First-principles data

Q: What does HISS give for Cd7Se3Te4 (R3m)?
A: The mean atomic volume is 32.0 Å³/atom.